isolated slab with 8 metal-atom layers built from bulk ferroelectric Pca21 ZrO$_2$ in the (001) orientation, polar axis c, in-plane lattice relaxed, with areas as cut, bare, faces named by its polarization as cut by r²SCAN+rVV10 (remark: not checked against measurements) → energy of the uncleaved crystal above the bulk monoclinic phase (space group P21/c) 34.8 meV per cation
freestanding (001)-oriented tetragonal HfO$_2$ (P42/nmc) thin film with a thickness of 6 cation layers, indexed on a 3.6 × 3.6 × 5.2 Å cell, 2×1 cell, bare by r²SCAN on r²SCAN+rVV10 geometries (remark: not checked against measurements) → energy of the uncleaved crystal above the bulk monoclinic phase (space group P21/c) 147.5 meV per cation
isolated slab with 8 metal-atom layers built from bulk ferroelectric Pca21 Hf$_{0.5}$Zr$_{0.5}$O$_2$ in the (101) orientation, polar axis c, Hf and Zr in alternate planes, 1×2 cell, with 1 × (F⁻ added on the positive face and O replaced by F on the negative face) per 74 Å² cell by one-shot HSE06 on r²SCAN+rVV10 orbitals and geometries (remark: not checked against measurements) → energy of the uncleaved crystal above the bulk monoclinic phase (space group P21/c) 66.1 meV per cation, ionisation energy change ΔIE from the bare film (bulk band-edge reference, two-face average) 0.72 eV